DFT results

crystal; case; method; remark; infrared intensity (per cell, field normal to the surface) [km/mol]
Q³ α-cristobalite SiO2(101) surface (4.9 SiOH nm⁻²); band of the torsion of SH bonded to Mo (one mode per cell) at the reacting site after the step O-MoCl4* + H2S → O-MoCl3(SH)* + HCl (earlier: MoCl5 binds at O-H and loses Cl as HCl), 1.6 nm² cell; rev-vdW-DF2; "not checked against measurements; the product may have lower forms"; 12